Simulation summary

r2SCAN meta-GGA predicts that CaPd2Ga2 in P4/nmm (remark: metallic, and in good metals electrons carry most of the heat) has a ratio of bulk modulus to shear modulus of 4.72, a longitudinal wave velocity of 4.16 km/s, a shear sound velocity of 1.69 km/s, a Debye sound velocity vD of 1.91 km/s, a T_Debye of 215 K and an amorphous limit of the lattice thermal conductivity of 0.60 W m-1 K-1.